C18N2S2Br2F10 [P2_1/c]
functional: r²SCAN+rVV10
electron occupation of the 2p subshell per carbon atom: 2.3
centroid of the occupied C 2p PDOS (E_VBM = 0): -6.13 eV
electron occupation of the 2p subshell per nitrogen atom: 3.5
centroid of the occupied N 2p PDOS (E_VBM = 0): -4.09 eV
electron occupation of the 3p subshell per sulfur atom: 3.7
centroid of the occupied S 3p PDOS (E_VBM = 0): -4.08 eV

InNbO3 [R-3]
functional: r²SCAN
electron occupation of the 5s subshell per indium atom: 1.6
centroid of the occupied In 5s PDOS (E_VBM = 0): -3.00 eV
electron occupation of the 5p subshell per indium atom: 0.7
centroid of the occupied In 5p PDOS (E_VBM = 0): -3.92 eV
electron occupation of the 4d subshell per niobium atom: 2.5
centroid of the occupied Nb 4d PDOS (E_VBM = 0): -6.24 eV